Q: What does r2SCAN+rVV10 give for Au3Pd in #139?
A: The calculated bandgap is 0.00 eV.